Calculated properties

transition-state theory on r2SCAN+rVV10 run on a-SiO2 with an OH site density of 4.1 sites/nm², reaction O-H* + Hf(NMe2)4 → O-Hf(NMe2)3* + HNMe2 (Hf(NMe2)4 = tetrakis(dimethylamido)hafnium) at a full inhibitor layer of butyl(dimethylamino)dimethylsilane (bound by SiMe2(nBu)(NMe2) + H* → SiC6H15* + C2H7N; 2.1 per nm²), 1.45 nm² cell, gas at 10 Pa (remark: not checked against measurements; from a constrained structure, not a true saddle; one patch of a glass that a learned potential made; the slab has a lower form; the true top may be higher; with estimated vibrations) finished: activation energy for reaction out of the adsorbed state from the Arrhenius equation at 250 °C = 0.97 eV, log10(A / s⁻¹) for the reaction from the adsorbed state at 250 °C = 9.9, log10 of the rate constant from the adsorbed state in s⁻¹ at 250 °C = 0.5, log10(k_−1/s⁻¹) for the reverse step at 250 °C = 1.1, log10 of the reaction probability at 250 °C = -11.7
RPBE run on interstitial C at the Σ5 (310)[001] symmetric tilt grain boundary in fluorite CoSi2, one solute atom per 0.89 nm² (remark: not checked against measurements; the host has moments that may be an artifact; the fracture surfaces are metastable) finished: change in Griffith work of interfacial separation per solute atom (Rice-Wang, negative if embrittling), solute at the energetically preferred site on either fracture surface = -0.70 eV
r2SCAN ΔSCF on HSE06 geometries run on amorphous SiO2 capped with amorphous HfO2, Si atom (bonded to 3 O at 1.66 to 1.70 Å and 1 Hf at 2.86 Å; 1.4 Å from the defect's centre; 0.9 Å into the amorphous SiO2 from the interface) at an O vacancy (charge 0; 0.3 Å into the amorphous HfO2 from the interface) in a stack (remark: atoms' shifts narrowly missed their lab check; one small model of the interface; the frozen core made Si's shifts 12% too large in test molecules) finished: ΔEB(Si 2p) relative to the same atom in the defect-free system = -1.41 eV
harmonic transition-state theory on RPBE//rev-vdW-DF2 run on the reaction Ti(N(CH3)2)3(NH2)(Cp)* → Ti(N(CH3)2)2(NH2)(Cp)* + N(CH3)2* on N/Ti-terminated TiN(100) finished: log10 k_fwd (s⁻¹) at 200 °C = 13.0, log10 k_fwd (s⁻¹) at 300 °C = 13.1, log10 k_fwd (s⁻¹) at 400 °C = 13.1, log10 of the reverse rate constant in s⁻¹ at 300 °C, per site at unit coverages = 1.1
PBEsol ΔSCF on r2SCAN+rVV10 geometries run on uncovered (0001) face of ruthenium, Si atom (bonded to N and 3 C) of intact adsorbed SiMe3(NMe2), coverage 0.99 per nm² (remark: not checked against measurements; the hole is probably overscreened in this small cell) finished: core-level Si 2p3/2 binding-energy shift (relative to Si bonded to N and 3 C in gaseous SiMe3(NMe2), after adding the adsorbate-free surface's work function) = 0.31 eV
ωB97M-V//ωB97X-D3(BJ) run on the gas-phase ligand exchange MoO2(acac)2 + AlH3 → MoH(O)2(acac) + AlH2(acac), acac: acetylacetonate finished: Eckart tunnelling correction κ for the highest-energy TS at 100 °C = 1, Eckart tunnelling correction κ for the highest-energy TS at 200 °C = 1, Eckart tunnelling correction κ for the highest-energy TS at 300 °C = 1, Eckart tunnelling correction κ for the highest-energy TS at 400 °C = 1
harmonic transition-state theory on RPBE//rev-vdW-DF2 run on elementary step Ta(NH3)F4* → Ta(NH3)F3* + F* on the N-terminated (10-11) surface of ε-phase TaN (remark: the barrier may be too low, as DFT didn't follow the whole path) finished: log10 k_fwd (s⁻¹) at 200 °C = 12.0, log10 k_fwd (s⁻¹) at 300 °C = 12.2, log10 k_fwd (s⁻¹) at 400 °C = 12.3, log10 of the reverse rate constant in s⁻¹ at 300 °C, per site at unit coverages = 7.9
rev-vdW-DF2 run on Sb-substituted h-BN monolayer with an adjacent V_N, Sb on the B sublattice, free-standing (remark: depends on the cell's size; not checked against measurements) finished: formation energy when neutral (from solid Sb, α-B and N2 gas) = 8.77 eV